Computed values

[vdW-DF-C09] Ag5Al in P4/mmm: lowest optical phonon at the zone centre (negative if imaginary) = 66.58 cm⁻¹
[DFT-r2SCAN] CaNi4GeP2 in P4/mmm: density = 6.183 g/cm³, mean distance to the nearest neighbour = 2.347 Å, lattice constant a = 3.886 Å, lattice constant c = 7.280 Å, mean distance from the Ge site to its 8 nearest neighbours = 2.374 Å
[DFT-HSE06] Mo3Si4Ge2 in C2: calculated band gap = 0.46 eV
[DFT (LDA)] Ga5NPAs3 in Cm: formation energy = -0.32 eV/atom
[PET-OMAD-S (machine-learned potential)] In4Al3P6Sb in Cm: shear modulus (Hill average) = 31.38 GPa, Young's modulus (Hill average) = 81.43 GPa, Poisson's ratio (Hill average) = 0.297, Vickers hardness (empirical estimate) = 4.738 GPa, longitudinal speed of sound in a polycrystal = 5.117 km/s, transverse speed of sound in a polycrystal = 2.748 km/s
[PET-OMat-S (machine-learned potential)] Sn3Si6C in Imm2, under biaxial strain of +3% in the (001) plane: energy relative to the unstrained cell = 14.43 meV/atom, mean in-plane stress, positive in tension = 3.372 GPa
[DFT-HSE06] chalcopyrite CuGaTe2: calculated band gap = 1.31 eV [expt.: band gap 1.2 eV (chalcopyrite, 300 K)]
[DFT-HSE06] FeGa2Te4 in P-42m (remark: not the ground state): largest spin moment on one atom = 3.611 μB
[DFT-PBEsol] Cs2TeI3Cl3 in Fmm2: electron effective mass = 0.40 m_e
[DFT-PBEsol] Tl2TaSI5 in I4mm: formation energy = -0.69 eV/atom
[DFT-HSE06] ScNb2Mn3 in P4/mmm, under an applied pressure of 2 GPa (remark: doubtful: the run may have ended in a false, metastable or unconverged electronic or spin state): density of states within about 0.2 eV of the Fermi level = 0.448 states/eV per atom, spin polarisation near the Fermi level = -42.46 %, largest spin moment on one atom = 4.069 μB
[PET-OMAD-S (machine-learned potential)] CaHgO2 in P63/mmc: volume = 17.0 Å³/atom